Simulation summary

[r2SCAN with HSE06's shift] amorphous Hf66Si34 oxide (remark: a learned potential made the glass): calculated Tauc band gap = 5.778 eV, n (λ = 633 nm) = 1.885
[r2SCAN+rVV10] amorphous ZTO (Sn:Zn = 79:21) (remark: a learned potential made the glass): optical relative permittivity ε_opt = 4.26, static permittivity ε_s = 15.1